monoclinic Pd2AlGe in #14 | HSE06 | cell volume per atom: 15.6 Å^3/atom